barium scandium titanium oxide (Ba3ScTi2O9) (P-3m1, #164) by hybrid DFT (HSE06) (remark: doubtful) -> spin polarization near EF -82.14 %
scandium germanide (Sc5Ge3) (Fmmm, #69), manganese replacing scandium (MnSc) (14-fold site), on 1 of 20 sublattice sites by DFT (r2SCAN) -> spin polarization near EF 25.34 %, net μ_spin per cell 8.584 μB, highest spin magnetic moment among all atomic sites 4.100 μB
TiPt4Se8Te2 (P3m1, #156), neutral tellurium-on-platinum antisite (TePt) (site 3 of 4), supercell size: 45 atoms by rVV10 -> spin polarization near EF 7.26 %, net μ_spin per cell 0.486 μB, highest spin magnetic moment among all atomic sites 0.163 μB
magnesium nickel oxide (MgNi2O4) (C2/m, #12), germanium replacing nickel (GeNi) (site 1 of 3), on 1 of 8 sublattice sites by vdW-DF2 -> spin polarization near EF 74.28 %, net μ_spin per cell 8 μB, highest spin magnetic moment among all atomic sites 1.428 μB
Ti6CrGa5 (Immm), (001) surface, 6.0 Å film by DFT-PBEsol (remark: doubtful) -> spin polarization near EF 5.29 %
infinite-layer LaNiO2, potassium replacing lanthanum (KLa), on 1 of 8 sublattice sites by r2SCAN+rVV10 (remark: doubtful) -> spin polarization near EF 12.73 %
γ-TiAl, iron replacing aluminum (FeAl), 25% Fe substitution by DFT (r2SCAN) -> spin polarization near EF 17.51 %, net μ_spin per cell 1.252 μB, highest spin magnetic moment among all atomic sites 2.570 μB
Mn-Au-Ag compound MnAu2Ag6 (C2/m, #12), (001) surface, 18.1 Å thick by DFT (r2SCAN) -> spin polarization near EF -17.31 %, highest spin magnetic moment among all atomic sites 4.427 μB
zirconium vanadium telluride (ZrVTe4) (P2/m, #10) by TM -> spin polarization near EF 55.89 %, highest spin magnetic moment among all atomic sites 1.514 μB
strontium lanthanum iron oxide (Sr3LaFe4O12) (Im-3m, #229), neutral lanthanum-on-strontium antisite (LaSr), supercell size: 40 atoms by BEEF-vdW (remark: doubtful) -> spin polarization near EF -53.38 %
Co2AlGe (P4/mmm), In substituting for Ge, 1 in 8 by OFR2 -> spin polarization near EF 34.87 %, net μ_spin per cell 9.338 μB, highest spin magnetic moment among all atomic sites 0.675 μB
titanium vanadium carbide (TiVC) (I-42d, #122), (110) surface, 7.3 Å thick by DFT (r2SCAN) -> spin polarization near EF 28.44 %, highest spin magnetic moment among all atomic sites 1.873 μB
Sc-Cu-In compound Sc12CuIn3 (P4/mmm, #123), cadmium replacing indium (CdIn) (site 1 of 2), on 1 of 6 sublattice sites by DFT-PBEsol (remark: doubtful: the average over energy may be far from the value at the Fermi level itself, and can even change the other way) -> spin polarization near EF 15.53 %
strontium iron nickel oxide (Sr2FeNiO6) (Fm-3m, #225), copper replacing iron (CuFe), on 1 of 4 sublattice sites by DFT-PBEsol (remark: doubtful) -> spin polarization near EF -27.66 %, net μ_spin per cell 13.49 μB
iron tin carbide (Fe3SnC) (Pm-3m, #221), indium replacing tin (InSn), on 1 of 8 sublattice sites by DFT (r2SCAN) -> spin polarization near EF -47.53 %, highest spin magnetic moment among all atomic sites 2.104 μB
Sc2FePt (Fm-3m), neutral O interstitial, 32-atom cell by hybrid DFT (HSE06) -> spin polarization near EF -20.61 %, highest spin magnetic moment among all atomic sites 2.829 μB
strontium titanium ruthenium oxide (Sr2TiRuO6) (Fm-3m, #225), aluminum replacing ruthenium (AlRu), on 1 of 4 sublattice sites by DFT-PBEsol -> spin polarization near EF -55.60 %, net μ_spin per cell 6.938 μB, highest spin magnetic moment among all atomic sites 1.258 μB
Nb-Co compound NbCo3 (Pmmn, #59) by DFT-PBEsol (remark: doubtful) -> spin polarization near EF -18.30 %
cubic perovskite SrFeO3 (Pm-3m, #221), niobium replacing strontium (NbSr), on 1 of 8 sublattice sites by r2SCAN+rVV10 (remark: doubtful) -> spin polarization near EF 0.39 %
Rb2LiVF6 (Fm-3m), Ni substituting for V, 1 in 4 by DFT (LDA) -> spin polarization near EF 78.49 %, net μ_spin per cell 7.002 μB, highest spin magnetic moment among all atomic sites 1.632 μB
NiCu3Al (R3m), (11-20) surface, 9.1 Å film by DFT (r2SCAN) (remark: doubtful) -> spin polarization near EF -25.18 %
MgMnP (P4/nmm), (100) surface, 7.4 Å film by DFT (r2SCAN) (remark: doubtful) -> spin polarization near EF 7.81 %
antiperovskite Mn4N (Pm-3m), Ag substituting for Mn (12-fold site), 1 in 32 by DFT-PBEsol (remark: doubtful: the result may have an error that comes from the set-up or the analysis) -> spin polarization near EF -27.88 %, net μ_spin per cell 2.296 μB
L12 Ni3Sn, vanadium replacing nickel, on 1 of 24 sublattice sites by hybrid DFT (HSE06) -> spin polarization near EF 30.97 %, highest spin magnetic moment among all atomic sites 1.900 μB